MACE-MPA-0 (machine-learned potential) predicts that YbNi4Zn in F-43m, no. 216 (in the YbNi4Au lattice) (remark: without LO-TO splitting) has a highest Γ-point phonon frequency of 287 cm-1.
r2SCAN predicts that Pt3Cu2 in P-3m1, no. 164 has a calculated density of 16.91 g/cm^3, an average nearest-neighbor distance of 2.639 Å, a cell parameter a of 2.709 Å, a c lattice constant of 11.01 Å and a ⟨dNN⟩ (Cu site, 12-fold coordination) of 2.676 Å.
HSE06 predicts that La4Au3Ge in Pmm2, no. 25 has a formation energy from the elements of -0.84 eV per atom.
PET-MAD-S 1.6 (machine-learned potential) predicts that Ta2Pd3Ru3Si4 in I4/mmm, no. 139 has a G_VRH of 71.58 GPa, a polycrystalline Young's modulus (Hill) of 194.2 GPa, a frequency of the highest optical mode at Γ in the computed cell of 371.8 cm-1, a mixing enthalpy with respect to P4/mmm TaRu3Si2 and P4/mmm TaPd3Si2 of 51.69 meV atom⁻¹, a ν_VRH of 0.356 and a longitudinal acoustic velocity (polycrystalline average) of 5.419 km s⁻¹.
PBEsol predicts that PbCdSnS3 in P3m1, no. 156 (+1.5% equibiaxial strain in (0001), other strain components zero) (remark: without LO-TO splitting) has a highest Γ-point phonon frequency of 232 cm-1.
rVV10 predicts that Ba2SrMg2Sb4 in C2/m (remark: doubtful: it includes the strain energy of another functional's geometry) has a formation energy from the elements of -0.87 eV per atom.
TASK gives K3In2Br5 in I4/mmm, no. 139 a computed direct gap Eg,dir of 3.445 eV.
HSE06 gives NbNS in Immm, no. 71 a lowest Γ-point phonon frequency excluding acoustic modes (imaginary reported as negative) of 139.5 cm-1.
LDA gives NaBiSSe in R3m, no. 160 (remark: doubtful: it includes the strain energy of another functional's geometry) a formation energy from the elements of -0.77 eV per atom.
PBEsol predicts that AlPdNiIn in F-43m, no. 216 has a c44 of 46.31 GPa, an unscreened plasma energy averaged over polarisation directions of 7.404 eV, a mean ρ0 × λ over crystal directions of 8.160 10⁻¹⁶ Ω m², a ν_VRH of 0.408, a longitudinal acoustic velocity (polycrystalline average) of 4.717 km s⁻¹ and a S-wave velocity of the polycrystalline material of 1.860 km s⁻¹.
PBEsol gives W4VN5 in P-6m2 an average DOS within approximately ±0.2 eV of the Fermi level of 0.442 states/eV per atom, a G_VRH of 194.8 GPa, a polycrystalline Young's modulus (Hill) of 501.8 GPa, a c11 of 674.8 GPa, a c12 of 214.7 GPa and a c13 of 249.9 GPa.
rVV10 predicts that sodium tin bromide (NaSnBr3) in Cmc2_1, no. 36 (+0.5% equibiaxial strain in (010)) has a lowest Γ-point phonon frequency excluding acoustic modes (imaginary reported as negative) of 27.93 cm-1.